Computed values

compound & system & method & remark & result \\
\hline
4H-SiC & Mo substitutional on Si, 4H polytype, charge 0, spin 1, on the quasi-cubic site of Si, about C3v symmetry, nucleus: C with 3 Si at 1.87 Å and 1 Mo at 2.07 Å, 2.07 Å from the atom with the most spin & r2SCAN on HSE06 geometries & - & net spin on the atom (in its Voronoi cell) 0.042 electrons \\
m-HfO2 & Al substitutional on Hf next to an In substitutional on Hf, charge -1, spin 1/2, about C1 symmetry, nucleus: Hf with 7 O at 2.07 to 2.21 Å, 3.13 Å from the atom with the most spin & hybrid DFT (HSE06) & this charge is never the stable one & net spin on the atom (in its Voronoi cell) -0.005 electrons; net d spin on the atom (in its PAW sphere) -0.004 electrons \\